Calculated properties

compound  symmetry  functional  formation energy [eV per atom]
Zr3NbN4  Pm-3m, cubic  SevenNet-0 (machine-learned potential)  -1.52